DFT results

surface reaction IrF6_ads → IrF5_ads + F_ads on Ir(111) with 21.3 × 10¹⁴ cm⁻² of preadsorbed B, slab area 1.03 × 10⁻¹⁴ cm² per cell | r2SCAN+rVV10//rev-vdW-DF2 (remark: the same calculation in rev-vdW-DF2 missed its lab check on clean surfaces' barriers; the surface itself rearranges; the search may have missed a lower arrangement of the layer) | apparent activation energy relative to the gas-phase reactant: -5.21 eV
splitting of adsorbed O2 into 2 adsorbed oxygen atoms on the ruthenium (0001) surface carrying 9.8 CO species per square nanometer, slab area 1.02 × 10⁻¹⁴ cm² per cell | rev-vdW-DF2 (remark: this method missed its lab check on clean surfaces' barriers; any barrier to entering the layer is left out) | apparent activation energy relative to the gas-phase reactant: -1.76 eV